Computed values

Formula	Case	Method	Remark	Result
fluorine-passivated Si(100)-2×1 surface with one fluorine atom on each dimer atom	etch step (*Si)2(*SiF)SiF + HF(g) → (*Si)2SiF2 + *SiHF (HF breaking the Si-Si dimer bond; biaxially strained by +2%), 1.23 nm² slab model	HSE06-D3(BJ)//r²SCAN+rVV10 with a ωB97M-V cluster correction	r2SCAN+rVV10 missed its lab check on barriers	Ea (from the adsorbed state) 1.51 eV; transition-state energy minus the sum of the isolated reactant energies 1.25 eV; reverse activation energy 2.98 eV; effective barrier (largest energy rise from an earlier to a later state along the pathway) 1.51 eV
α-cristobalite SiO2(101) with single silanols (one OH per surface Si) at 4.9 per nm²	reaction O-AlMe(OiPr)* + H → O-Al(OiPr)* + CH4 (ligand's removal by a hydrogen atom; following O-H* + AlMe2(OiPr) → O-AlMe(OiPr)* + CH4; the grafted Al is bonded to one O and one OH of the surface), lateral cell area of 1.63 nm²	RPBE//r²SCAN+rVV10	not checked against measurements	Ea from the adsorbed state 0.73 eV; ΔE‡ measured from the infinitely separated reactants 0.83 eV; barrier for the back reaction of the adsorbed products 1.87 eV; energetic span δE, max(Ej − Ei) with state j after state i, desorption included 0.83 eV